Calculated properties

Crystal	Space group	Case	Method	Remark	Result
amorphous ternary oxide containing indium and zinc in a mole ratio of 1 to 3	-	O atom (bonded to 2 In and 2 Zn; to 2 In and 1 Zn without the defect; 3.48 Å from the defect) at an O vacancy (charge 0; the missing O was bonded to 2 In and 2 Zn; nearest metals Zn at 1.5 Å, In at 1.9 Å, In at 2.4 Å, Zn at 2.6 Å and Zn at 3.0 Å)	HSE06 on r²SCAN geometries	such values missed their lab check; a learned potential made the glass; it may ionize in a larger cell; includes a lasting rearrangement of the glass; the sign means little, as η is near 1	¹⁷O NMR quadrupolar coupling parameter C_Q 3.26 MHz
aqueous cleavage of the Si-O bond of SiH3-OSiH3 (a cluster model of hydrogen silsesquioxane) by water (helped by H3PO4)	-	3 extra explicit H2O, [etchant] = 1 M, associative alternative to the lowest pathway found	LC-ωPBE-D3(BJ)/SMD//B3LYP-D4	this method missed its lab check	Gibbs energy of activation at 25 °C taken as the largest increase from the reactants or any preceding minimum 74.2 kJ/mol
an adlayer of BH on Pt(111)	-	1.29 nm² cell	rev-vdW-DF2	-	work function for an areal density of 0.8 adsorbates per nm² 5.91 eV; adsorbate Bader charge, averaged over the adlayer, at 0.8 adsorbates/nm² 0.50 e; work function for an areal density of 2.3 adsorbates per nm² 5.83 eV; adsorbate Bader charge, averaged over the adlayer, at 2.3 adsorbates/nm² 0.51 e; work function for an areal density of 4.7 adsorbates per nm² 5.71 eV; adsorbate Bader charge, averaged over the adlayer, at 4.7 adsorbates/nm² 0.51 e
beta-Si₃N₄	-	Ptᵢ, most stable geometry for each charge state	DD-r²SCAN	the supercell may bias an open shell's anisotropy; not checked against measurements	min eig(P_ij), elastic dipole tensor, q = +1, E_F − E_VBM = 0 (positive for expansion) 0.6 eV; intermediate principal double-force moment of the defect (elastic dipole, positive = expansive), charge +1, Fermi level at the top of the valence band 3.6 eV; elastic dipole tensor, max. principal value (q = +1, E_F at VBM, > 0 for expansion) 14.1 eV
4H-SiC	-	F_C–Oᵢ pair, 4H polytype, charge state +1, point group Cs	RPBE at r²SCAN's lattice	-	⟨d(O–Si)⟩ over 2 Si neighbors of the defect O 1.647 angstrom; ⟨d(F–Si)⟩ over 2 Si neighbors of the defect F 1.766 angstrom
MoH2(cyclo[C(CHCH3)CHCHCHCH])(EtCp) adsorbed on Mo(110)	-	-	r²SCAN+rVV10//rev-vdW-DF2	the same calculation in rev-vdW-DF2 missed its lab check	formation energy relative to Mo(s), CH₄(g) and H₂(g) 10.38 eV
the reaction Mo(H2O)(NH)* → Mo(NH)* + H2O* on Mo/N-terminated β-Mo2N(001)	-	-	r²SCAN+rVV10//rev-vdW-DF2	this method puts whole depositions too far uphill; the program warned about an electronic state	ΔE_rxn (species adsorbed separately) 0.38 eV
Rh	Fm3̄m	freestanding 1.21 nm thick membrane with (110) surface orientation, made, slab of 9 atomic layers, ordered O adlayer (9.8 atoms/nm²) on the top surface, 300 K, transport along [001]	DFT (r2SCAN)	not checked against measurements; magnetic here, unlike the bulk, perhaps spuriously; functionals differ widely on its moments; another spin state competes	G_ball/W 18.1 G₀/nm; conductance per unit cross-section in the ballistic limit 1.16 ×10¹⁵ S/m²; ballistic conductance per area normalized to the bulk value 0.487; conductivity relative to bulk at the same constant relaxation time 0.247; relative contribution of the majority spin channel to the total ballistic conductance 54 %; fraction of the adsorbate-free film's ballistic conductance along the same lattice direction 0.796
amorphous InGaZnO_x (In/Ga/Zn molar ratio 5/1/6)	-	In atom (neighbours O at 2.01, 2.08, 2.18, 2.23 and 2.24 Å; nearest metal Zn at 2.93 Å; 5.02 Å from the defect) at an O vacancy (charge +1; the missing O was bonded to 1 In, 1 Ga and 2 Zn; nearest metals Zn at 1.8 Å, Zn at 1.8 Å, In at 2.6 Å, Ga at 2.9 Å and Zn at 3.5 Å)	LAK on r²SCAN geometries	not checked against measurements; a learned potential made the glass; it may ionize in a larger cell; the isotropic part lacks core polarization; this form is never the stable one in HSE06	isotropic hyperfine parameter a for In-115 73.2 MHz; smallest-magnitude principal value of the ¹¹⁵In hyperfine tensor 70.1 MHz; ¹¹⁵In A-tensor principal value (middle by absolute value) 70.3 MHz; largest-magnitude principal value of the ¹¹⁵In hyperfine tensor 79.2 MHz
Fe-doped wurtzite AlN with Fe on 4.17% of cation sites	-	zero stress, one Al₄₆Fe₂N₄₈ special quasirandom structure (SQS), single-domain	DFT (r2SCAN)	not checked against measurements	e33 1.43 C/m2; e31 -0.56 C/m2; e15 -0.29 C/m2; e31,f piezoelectric coefficient of a substrate-clamped film -0.97 C/m2
aqueous conversion of [TaF4(OH)2]⁻ (octahedral, singlet) to [TaOF4(H2O)]⁻ (octahedral, singlet)	-	H₂O(l) used to balance the equation	LC-ωPBE-D3(BJ)/SMD//B3LYP-D4 with no outer waters	not checked against measurements	ΔG°(25 °C) 14.0 kJ/mol
anion dissociation (NbI₅⁻ → NbI₄ + I⁻, gas phase)	-	-	ωB97M-V//ωB97X-D3(BJ)	not checked against measurements; far from the other functionals	dissociation energy D_0 1.97 eV